DFT results

formula  case  functional  remark  quadrupole coupling C_Q of ⁶⁷Zn [MHz]  field-gradient asymmetry η
amorphous InGaZnO4 quenched at 3 K/ps  Zn atom (with a share of the trapped electrons; neighbours O at 2.08, 2.09 and 2.12 Å; nearest metal Ga at 2.38 Å; 4.52 Å from the defect) at interstitial H (charge -1; as a hydroxyl; nearest metals Zn at 2.5 Å, Ga at 2.7 Å, Ga at 2.8 Å, Zn at 2.8 Å and In at 2.9 Å)  DFT-r2SCAN  such values missed their lab check; a learned potential made the glass; metals trap two of the electrons, and in HSE06 such forms are almost never as stable as charge +1  -19.4  0.83